When an M-phase (P21/c) Hf₀.₅Zr₀.₅O₂ (-111) film with 6 layers of metal ions and vacuum on both sides (Hf and Zr in alternate planes, bare, doped with 1 Sr for Hf and 1 O vacancy per 44 Å² cell, dopants in the middle layers) is calculated with PBEsol on r²SCAN+rVV10 geometries (remark: not checked against measurements), the solution energy E_sol referenced to NaCl-type SrO and monoclinic HfO₂ is 1.527 eV per Sr and the absolute change in vacuum-level offset upon doping is 0.08 eV.